Calculated properties

We ran a collision-limit estimate on r2SCAN-D4//PBE0-D3(BJ) on the gas-phase reaction HfMe2 → HfMe + Me (remark: not checked against measurements; spin-orbit coupling is treated only roughly) and found that its maximum possible log10 k∞ at 200 °C, k∞ in s⁻¹ is -15.8, its maximum possible log10 k∞ at 300 °C, k∞ in s⁻¹ is -10.1 and its maximum possible log10 k∞ at 400 °C, k∞ in s⁻¹ is -6.1. We ran a collision-limit estimate on CCSD(T)//PBE0-D3(BJ) on the gas-phase reaction Sr(NMe2)2 → Sr(NMe2) + NMe2 (remark: not checked against measurements) and found that its maximum possible log10 k∞ at 200 °C, k∞ in s⁻¹ is -8.7, its maximum possible log10 k∞ at 300 °C, k∞ in s⁻¹ is -3.9 and its maximum possible log10 k∞ at 400 °C, k∞ in s⁻¹ is -0.5. When the gas-phase reaction Ba(NMe2)2 → Ba(NMe2) + NMe2 is calculated with a collision-limit estimate on CCSD(T)//PBE0-D3(BJ) (remark: not checked against measurements), the maximum possible log10 k∞ at 200 °C, k∞ in s⁻¹ is -9.2, the maximum possible log10 k∞ at 300 °C, k∞ in s⁻¹ is -4.2 and the maximum possible log10 k∞ at 400 °C, k∞ in s⁻¹ is -0.8. We ran a collision-limit estimate on CCSD(T)//PBE0-D3(BJ) on the gas-phase reaction NbO(NH2)3 → NbO(NH2)2 + NH2 (remark: not checked against measurements) and found that its maximum possible log10 k∞ at 200 °C, k∞ in s⁻¹ is -24.7, its maximum possible log10 k∞ at 300 °C, k∞ in s⁻¹ is -17.3 and its maximum possible log10 k∞ at 400 °C, k∞ in s⁻¹ is -12.1.